DFT results

DFT-HSE06 run on C10H10F2N6O6 (P21/c) finished: calculated band gap = 4.32 eV
DFT-HSE06 run on Mg3OsO6 (R-3) finished: calculated band gap = 0.00 eV